{"compound": "RuSi (ruthenium monosilicide)", "space_group": "Pm-3m, #221", "system": "Be impurity, rich limits from the elemental reference phases or the onset of spontaneous vacancy formation, neglecting secondary compound phases", "method": "optB86b-vdW on r2SCAN geometries", "remark": "the same calculation in r2SCAN missed its lab check; this route is in doubt", "Ru-rich equilibrium activation enthalpy of diffusion via V_Ru, with its most stable site as the zero of energy [eV]": 7.40, "equilibrium activation energy for diffusion by the Ru vacancy mechanism, relative to its most stable site (Si-rich limit) [eV]": 5.60}